Calculated properties

formula; space group; system; theory; remark; surface formation energy [J/m2]
tetragonal Zr3Ga2 intermetallic; P4/mbm; (100) facet, 14.5 Å thick; GGA-PBE; doubtful: it includes the strain energy of another functional's geometry; 2.06
beta-Ga2O3(100) slab; C2/m; 6.0 Å thick; CHGNet 0.3.0 (machine-learned potential); -; 0.23
monoclinic ordered Hf0.5Ti0.5O2(001) slab; P21/c; 5.2 Å thick; GGA-PBE; -; 0.99
cubic Sr(001) slab; Im-3m; 11.7 Å thick; DFT-LDA; doubtful: it includes the strain energy of another functional's geometry; 0.43